[PBE+D3(BJ)] monoclinic PtSSe (space group P21/m), point defect P_{Se}, doped with 25% phosphorus: lattice constant a = 4.626 Å, lattice constant b = 3.661 Å, lattice constant c = 6.319 Å, mean distance from the doped site to its 3 nearest neighbours = 2.402 Å, change in volume per atom = -4.001 %
[HSE06 hybrid DFT] monoclinic YSc2In2N5 (space group C2/m), point defect Sc_{In}^×, 30 atoms per supercell: theoretical widest gap near the Fermi level = 2.478 eV, theoretical gap between filled and empty levels = 2.478 eV